r²SCAN+rVV10 gives Ge on Mo's site in 2H-MoS2 (P63/mmc) a distance from the Ge atom to its nearest neighbour, S (charge -1) of 2.40 Å, a displacement of the Ge atom from the lattice site (charge -1) of 0.06 Å, a distance from the Ge atom to its nearest neighbour, S (charge -2) of 2.40 Å and a displacement of the Ge atom from the lattice site (charge -2) of 0.03 Å.